Computed values

Q: What does r²SCAN+rVV10 give for the Sb(0001)–Al-ended LiAlO₂(101) interface?
A: The equilibrium interface separation d_eq is 2.06 Å.

Q: What does r²SCAN+rVV10 give for the Pd(001)–LiTaO₃(112̄0) interface?
A: The equilibrium interface separation d_eq is 1.78 Å.

Task: estimate the r²SCAN+rVV10 result for Nb(110) on TiC(110) (rock salt structure).
Answer: equilibrium interface separation d_eq 1.23 Å

Q: What does r²SCAN+rVV10 give for the Sb(0001)–YVO₄(100) interface?
A: The equilibrium interface separation d_eq is 2.50 Å.

Task: estimate the r²SCAN+rVV10 result for Re(0001) on Zr-ended SrZrO3(101) (orthorhombic perovskite structure).
Answer: equilibrium interface separation d_eq 2.20 Å

Q: What does r²SCAN+rVV10 give for the Al(111)–Mg-ended KMgF₃(001) interface?
A: The equilibrium interface separation d_eq is 2.45 Å.

Q: What does r²SCAN+rVV10 give for the Zn(0001)–BeAl₂O₄(100) interface?
A: The equilibrium interface separation d_eq is 1.96 Å.

Q: What does r²SCAN+rVV10 give for the Fe(110)–Na₂O(111) interface?
A: The equilibrium interface separation d_eq is 2.86 Å.

Task: estimate the r²SCAN+rVV10 result for the Sb(0001)–SrHfO₃(001) interface.
Answer: equilibrium interface separation d_eq 1.94 Å

Q: What does r²SCAN+rVV10 give for the Os(0001)–KBr(110) interface?
A: The equilibrium interface separation d_eq is 2.77 Å.

Task: estimate the r²SCAN+rVV10 result for the Al(111)–YF₃(111) interface.
Answer: equilibrium interface separation d_eq 1.85 Å

Q: What does r²SCAN+rVV10 give for the W(110)–SrF₂(111) interface?
A: The equilibrium interface separation d_eq is 2.19 Å.

Q: What does r²SCAN+rVV10 give for the Sb(0001)–LiNbO₃(112̄0) interface?
A: The equilibrium interface separation d_eq is 2.54 Å.

Task: estimate the r²SCAN+rVV10 result for Sr(111) on Li2O(111) (antifluorite structure).
Answer: equilibrium interface separation d_eq 3.06 Å

Task: estimate the r²SCAN+rVV10 result for the In(101)–CaTiO₃(001) interface.
Answer: equilibrium interface separation d_eq 2.43 Å

Task: estimate the r²SCAN+rVV10 result for CoAl(110) on BaO-ended BaZrO3(001) (cubic perovskite structure).
Answer: equilibrium interface separation d_eq 2.71 Å

Task: estimate the r²SCAN+rVV10 result for the Bi(0001)–AlF₃(011̄2) interface.
Answer: equilibrium interface separation d_eq 2.07 Å

Q: What does r²SCAN+rVV10 give for In(101) on HfO2(001) (tetragonal zirconia structure)?
A: The equilibrium interface separation d_eq is 2.48 Å.

Task: estimate the r²SCAN+rVV10 result for the TiN(001)–SrHfO₃(001) interface.
Answer: equilibrium interface separation d_eq 2.07 Å

Q: What does r²SCAN+rVV10 give for Ir(001) on WO3(−101) (monoclinic tungsten trioxide structure)?
A: The equilibrium interface separation d_eq is 1.57 Å.

Task: estimate the r²SCAN+rVV10 result for the Ir(001)–MgO(001) interface.
Answer: equilibrium interface separation d_eq 2.42 Å

Q: What does r²SCAN+rVV10 give for Au(001) on BaO(110) (rock salt structure)?
A: The equilibrium interface separation d_eq is 2.68 Å.

Q: What does r²SCAN+rVV10 give for the Au(001)–La₂SiO₅(100) interface?
A: The equilibrium interface separation d_eq is 2.46 Å.

Q: What does r²SCAN+rVV10 give for the Co(0001)–MgO(001) interface?
A: The equilibrium interface separation d_eq is 2.52 Å.